LAK with a full core hole on r2SCAN geometries gives the mean spectrum of 8 random O atoms in amorphous InGaZnO<sub>4</sub> cooled from the melt at 270 K/ps (defect-free, quenched sample 1, 1 eV broadening, energy scale calibrated to ZnO's measured peak) (remark: not checked against measurements; a learned potential made the glass) a peak photoabsorption cross section in the single-peaked O K-edge spectrum of 0.92 Mb.
r2SCAN+rVV10 gives anatase TiO2 with 1 Hf for Ti in 8 formula units ((001) film at -2% biaxial strain, space group P-4) (remark: not checked against measurements) a mean bond distance around Ti of 1.934 angstrom, a shortest Ti–ligand distance of 1.878 angstrom, a Ti effective coordination number of 5.8, a maximum Ti displacement from the ideal position of 0.07 angstrom, a mean bond distance around Hf of 2.036 angstrom and a shortest Hf–ligand distance of 2.007 angstrom.
DFT-r2SCAN gives a S<sub>i</sub> center in TiAl (titanium monoaluminide) (space group No. 123) (most stable site, S next to 4 Ti and 2 Al) (remark: run without spin, though r2SCAN would give the crystal moments; rough, from a coarse k-mesh) a relaxation volume of 20.5 Å3.
r2SCAN on HSE06 geometries gives the F<sub>O</sub>-C<sub>O</sub> complex in m-hafnium(IV) oxide (charge 0, spin 1/2, on the O site with 4 Hf at a mean 2.20 Å and the O site with 3 Hf at a mean 2.08 Å, about C1 symmetry) (remark: this charge is never the stable one) a total net spin on carbon atoms of 0.67 electrons, a total net spin on fluorine atoms of 0.00 electrons, a total net spin on hafnium atoms of 0.13 electrons and a total net spin on oxygen atoms of 0.20 electrons.
DFT-r2SCAN predicts that a freestanding 0.5 nm (100) film of CuAl<sub>2</sub> (copper dialuminide) (space group No. 140) (5 atomic layers, both faces Al-terminated and cut 1.09 Å above the next Al layer, 300 K, current along [010]) (remark: not checked against measurements) has a ballistic conductance per unit width at E − E<sub>F</sub> = -0.2 eV of 8.93 G₀/nm, a ballistic conductance per unit width at E − E<sub>F</sub> = -0.1 eV of 9.01 G₀/nm, a ballistic conductance per unit width at E − E<sub>F</sub> = +0.1 eV of 7.85 G₀/nm and a ballistic conductance per unit width at E − E<sub>F</sub> = +0.2 eV of 7.57 G₀/nm.
HSE06 (relaxed in HSE06) predicts that O_i in a-Ga<sub>2</sub>O<sub>3</sub> (at a site where it rests at charge 0 as a peroxide ion, with O bonded to Ga at 1.93 Å, Ga at 1.96 Å, and O bonded to Ga at 2.03 Å, Ga at 2.12 Å, Fermi level at the conduction band minimum, against ½O2) (remark: a learned potential made the glass; not checked against measurements, and a related check on crystals missed; one site in one model; a lower form of another sort isn't counted) has an E^f (q = -1) of 0.04 eV.
dielectric-dependent range-separated hybrid r2SCAN predicts that H-adatom-decorated Pt_Mo in isolated 1L 2H-MoS<sub>2</sub> (remark: such values missed their lab check) has a charge-state transition level (+2/+1) referenced to the VBM of -0.07 eV, a charge-state transition level (+2/+1) under the CBM of 2.82 eV, an ε(+2/+1) − E<sub>vac</sub> of -6.73 eV, a charge-state transition level (+1/0) referenced to the VBM of 0.99 eV, a charge-state transition level (+1/0) under the CBM of 1.76 eV and an ε(+1/0) − E<sub>vac</sub> of -5.67 eV.
r2SCAN-D4/SMD//B3LYP-D4 predicts that the aqueous cleavage of the In-O bond of InF2(H2O)-OIn(OH)2(H2O) (a cluster model of In2O3) by F⁻ (3 further explicit waters, etchant at 1 mol/L, a path on which the metal first binds the new group) (remark: this method missed its lab check; the metal has fewer neighbors than in many solids, so may react far more easily than its film; the metal may hold too few waters; ωB97M-V's barriers on metals are below measured ones; forms with a further bridge, which can be much lower, were left out) has a ΔG‡ at 25 °C (maximum rise in G from the reactants or any prior minimum) of 51.7 kJ mol⁻¹ and a log10 of the reaction rate per bond in 1/s from the Eyring equation at 25 °C with 1 M etchant of 3.7.
rev-vdW-DF2 gives the CH<sub>3</sub>O* adlayer on Ni–Si-terminated NiSi(010) (cell axes b < a < c) (1.16 nm² cell) (remark: the surface itself rearranges; at best metastable in rev-vdW-DF2; may be far too high, as forms that rebuild the surface were set aside) an eΦ at an adsorbate coverage of 11.3 per nm² of 2.84 eV, an adsorbate Bader charge, averaged over the adlayer, at 11.3 adsorbates/nm² of -0.80 e, an eΦ at an adsorbate coverage of 12.1 per nm² of 2.73 eV and an adsorbate Bader charge, averaged over the adlayer, at 12.1 adsorbates/nm² of -0.82 e.
r2SCAN+rVV10 predicts that the band of the antisymmetric Si-H stretch of SiH3 bonded to Si (one mode per cell) at the reacting site after the step Si2H6(g) → Si2H5* + H* (at the two atoms of one dimer (bare Si and bare Si)) on clean Si0.25Ge0.75(001)-2×1 (2.5 nm² cell) (remark: the product may have lower forms) has a harmonic frequency of 2220 cm⁻¹, an anharmonic frequency (Morse estimate) of 2142 cm⁻¹ and a vibrational wavenumber in the harmonic approximation with hydrogen exchanged for deuterium of 1604 cm⁻¹.
r2SCAN+rVV10 gives the reaction Mg (adatom) + Ga (top layer) → Mg (top layer) + Ga (adatom) (an adatom's exchange into the top layer) on GaN(11-20) clean surface (1.14 nm² cell) (remark: not checked against measurements) a reaction energy ΔE of -0.78 eV.
rev-vdW-DF2 predicts that an ordered monolayer of the thiol C11H22S (R-SH → RS* + ½ H2, R = undec-10-enyl) on bare Ru(0001) substrate (3.97 molecules per nm², 1 per cell) (remark: not checked against measurements) has a reaction energy per molecule relative to the uncoated surface and gas-phase molecules (negative = favorable) of -2.99 eV, an areal reaction energy ΔE/A (uncoated surface and gas as reference, ΔE < 0 favorable) of -11.9 eV/nm² and a substrate work function before coating of 5.34 eV.
r2SCAN-D4//ωB97X-D3(BJ) predicts that the gas-phase ion-pair formation e⁻ + BMe2Et → BMe2⁺ + C2H5⁻ + e⁻ (remark: not checked against measurements) has a thermochemical threshold at 0 K of 10.43 eV.
r2SCAN+rVV10//rev-vdW-DF2 predicts that SiH<sub>2</sub>Br<sub>2</sub> surface species on an WSi<sub>2</sub>(112) slab (tetragonal, Si-terminated) (remark: the same calculation in rev-vdW-DF2 missed its lab check on binding energies) has a harmonic free energy of adsorption at 10 Pa and 200 °C of 0.75 eV, a harmonic free energy of adsorption at 10 Pa and 300 °C of 0.99 eV and a harmonic free energy of adsorption at 10 Pa and 400 °C of 1.23 eV.
DFT (LDA) gives zinc blende Al0.75Sc0.25N with Zr on 6.25% of the cation sites and compensating vacancies on 2.08% of the cation sites (stress-free, one quasi-random Al32Sc12Zr3N48 cell) (remark: not checked against measurements) a total energy relative to the wurtzite structure of 135.6 meV per formula unit.
r2SCAN-D4//ωB97X-D3(BJ) predicts that the gas-phase dissociative electron attachment e⁻ + TeMe(CF3) → TeMe + CF3⁻ (remark: not checked against measurements) has a thermochemical threshold at 0 K of 0.59 eV.
optB88-vdW//rev-vdW-DF2 gives Rh(acac)(CO)2 adsorbed on Rh(111) precovered with 1.3 acac per nm² (1.57 nm² cell, acac: acetylacetonate) (remark: the same calculation in rev-vdW-DF2 missed its lab check on clean surfaces) an energy of adsorption (negative = exothermic) of -3.30 eV and a change in adsorption energy relative to the clean surface (positive = weaker binding) of -0.03 eV.
DFT-HSE06 gives a Cu<sub>Si</sub> center in low quartz (silicon(IV) oxide) (charge -2, spin 1/2, about C2 symmetry, nucleus: Cu with 4 O at 1.87 to 1.93 Å, part of the defect and with the most spin) (remark: not checked against measurements) a ⁶³Cu quadrupole coupling constant C<sub>Q</sub> of 129 MHz and a nuclear quadrupole coupling asymmetry η of 0.36.
r2SCAN-D4/SMD//B3LYP-D4 gives the aqueous Ge(OH)<sub>3</sub>-OSi(OH)<sub>3</sub> + HCl reaction (Ge–O cleavage, SiGe oxide cluster model) (3 further explicit waters, etchant at 1 mol/L, its parts already together, associative path) (remark: this method missed its lab check) a free energy of the pre-reaction complex with respect to the isolated reactants at 25 °C of -2.1 kJ mol⁻¹, a G(TS1) − G(separated reactants) for Ge–Cl formation at 25 °C of 10.1 kJ mol⁻¹, a Gibbs free energy of the first intermediate (adduct) relative to the separated reactants at 25 °C of 5.8 kJ mol⁻¹, a relative Gibbs energy of TS2 (hydrogen transfer, 25 °C, separated reactants as zero) of 11.9 kJ mol⁻¹, a relative Gibbs energy of the adduct INT2 (25 °C, separated reactants as zero) of 14.5 kJ mol⁻¹ and a G(TS3, Ge-O breaking) − ΣG(isolated reactants) at 25 °C of 26.9 kJ mol⁻¹.
HSE06 on r2SCAN geometries predicts that an O atom (bonded to 1 In and 2 Ga; 2.89 Å from the defect) at an O vacancy holding one H (charge -1; as H on metal; the missing O was bonded to 2 In and 2 Ga; nearest metals Ga at 1.9 Å, Ga at 2.4 Å, In at 2.5 Å, In at 2.6 Å and In at 2.7 Å) in amorphous In-Ga oxide (In:Ga = 1:2) (remark: such values missed their lab check; a learned potential made the glass; metals trap two of the electrons, and in HSE06 such forms are almost never as stable as charge +1) has a ¹⁷O quadrupole coupling C_Q (eQV_zz/h) of 5.91 MHz.
optB88-vdW//rev-vdW-DF2 predicts that the reaction AlFI2* → AlFI* + I* on Al/Co-terminated CoAl(110) (remark: the same calculation in rev-vdW-DF2 missed its lab check; an adsorbate has partly split) has a transition-state energy relative to the adsorbed reactant of 0.12 eV.
DFT (LDA) gives polar orthorhombic ZrO<sub>2</sub> (S.G. 29, Pca21), 1.56% O site vacancies, uncompensated (stress-free, Zr32O63 cell, single domain, axis 1 the long one and 3 along the polarization as counted from fluorite) (remark: not checked against measurements) a d33 piezoelectric coefficient of -4.6 pm/V, a d31 piezoelectric coefficient of -0.2 pm/V, a d32 piezoelectric coefficient of -2.8 pm/V, a d15 piezoelectric coefficient of -1.8 pm/V, a d24 piezoelectric coefficient of 8.8 pm/V and a clamped-film piezoelectric coefficient d33,f along c of -5.67 pm/V.
DFT-r2SCAN gives w-Al<sub>0.67</sub>Sc<sub>0.33</sub>N:Y with Y at 16.7% of cation sites ((0001) film at +3% biaxial strain, one quasi-random Al24Sc16Y8N48 cell) (remark: not checked against measurements) a longitudinal acoustic velocity along c (open circuit) of 7.62 km/s.
B2GP-PLYP-D3(BJ)//ωB97X-D3(BJ) gives gaseous Ir(iPr-amd)(CO)2 (name: dicarbonyl(N,N'-diisopropylacetamidinato)iridium) (remark: not checked against measurements) a vertical ionization potential of 7.59 eV, an adiabatic IE of 7.35 eV, an AEA of 0.17 eV and a negative-ion vertical detachment energy of 0.92 eV.
optB88-vdW//rev-vdW-DF2 gives the (213) surface of VAl3 (space group I4/mmm) (outer planes as cut: Al/V/Al/Al at depths of 0.0/0.4/0.7/1.1 Å, axes: 3.8 × 3.8 × 8.3 Å) (remark: not checked against measurements) a WF of 4.4 eV.
DFT-PBEsol predicts that Ag at the Σ3 (111)[1-10] symmetric tilt grain boundary in bcc Mo (1.45 solute atoms per nm²) (remark: the same calculation in r2SCAN missed its lab check) has a strongest-binding-site segregation energy, relative to the most stable site in bulk Mo (negative if bound) of -1.16 eV.
r2SCAN+rVV10 gives polar orthorhombic HfO<sub>2</sub> (space group 29) with cation-site In at 6.25% and compensating O vacancies on 1.56% of the O sublattice ((001) film at -2% biaxial strain, one quasi-random Hf30In2O63 cell) an effective coordination number of indium of 6.1, a mean bond length around In of 2.155 angstrom, an effective coordination number of hafnium of 6.7, a mean bond length around Hf of 2.113 angstrom, an effective coordination number of oxygen of 3.4 and a mean bond length around O of 2.114 angstrom.
DFT-r2SCAN gives the coherent twin boundary on (111) in AlAs (space group F-43m) (a rotation twin) (remark: not checked against measurements) a planar fault energy of 12.0 mJ/m² and an unrelaxed fault energy of 12.4 mJ/m².
ωB97M-V//PBE0-D3(BJ) gives the gas-phase reaction Ir(Me-amd)(CO)2 + NH3 → Ir(NH2)(CO)2 + HMe-amd (Me-amd: N,N'-dimethylacetamidinato) (remark: not checked against measurements; the saddle lies below the separated products; the reactants first form a complex; the barrier from the reactants' complex may be much higher) a one-step enthalpic barrier at 298 K, measured from the isolated reactants of -14.3 kJ mol⁻¹, a ΔG‡ (298 K, 1 bar), one step, relative to separated reactants of 37 kJ mol⁻¹, a ΔG‡ (500 K, 1 bar), one step, relative to separated reactants of 70 kJ mol⁻¹ and a ΔG‡ (700 K, 1 bar), one step, relative to separated reactants of 103 kJ mol⁻¹.
r2SCAN + T-matrix and Boltzmann transport gives Hf on C's site in 3C-SiC (space group F-43m) (neutral, Hf relaxed off the site, like an interstitial beside a vacancy, 1e20 defects/cm³) (remark: this method missed its lab check) a mean defect-induced phonon scattering rate at 2 THz of 8.0 ns⁻¹, a mean defect-induced phonon scattering rate at 3 THz of 970 ns⁻¹, a mean defect-induced phonon scattering rate at 4 THz of 120 ns⁻¹, a mean defect-induced phonon scattering rate at 6 THz of 110 ns⁻¹, a mean defect-induced phonon scattering rate at 8 THz of 250 ns⁻¹ and a mean defect-induced phonon scattering rate at 12 THz of 190 ns⁻¹.
r2SCAN+rVV10 predicts that trichloro(propyl)silane adsorbed on a-Al<sub>2</sub>O<sub>3</sub> with a surface OH coverage of 7.2 per nm² (1.11 nm² cell) (remark: includes a surface proton's move; one patch of a glass that a learned potential made; the slab has a lower form) has an adsorption-induced change in cell dipole moment, positive with the positive end outward of -0.22 e Å, a ZPE correction to the adsorption energy of 0.09 eV and an entropy change upon adsorption within the harmonic approximation, T = 250 °C, p = 1 bar of -203 J/(mol K).
B2GP-PLYP-D3(BJ)//ωB97X-D3(BJ) predicts that the gas-phase dissociative ionization e⁻ + NiCl2(AsH3) → NiCl(AsH3) + Cl⁺ + 2 e⁻ (remark: not checked against measurements; the double hybrid and the other functionals disagree) has a thermochemical threshold at 0 K of 15.26 eV.